Computed values

Formula & System & Method & Remark & (+1/-1) charge transition level above the a-ZrO$_{2}$ VBM [eV] \\
\hline
hydrogen interstitial close to the amorphous ZrO$_{2}$/amorphous Al$_{2}$O$_{3}$ interface & host a-Al$_{2}$O$_{3}$, depth from interface 1: 1.7 Å, bonded neighbors: 1 O at q = +1, 1 Al at q = -1 & HISS & one site in one model; the same calculation in HSE06 missed its lab check & 4.39 \\
hydrogen interstitial close to the amorphous ZrO$_{2}$/amorphous SiO$_{2}$ interface & host a-ZrO$_{2}$, depth from interface 1: 4.6 Å, bonded neighbors: 1 O at q = +1, 3 Zr at q = -1 & r²SCAN & one site in one model; the glass itself may hold the carrier; its depth differs with its charge; the same calculation in HSE06 missed its lab check & 3.18 \\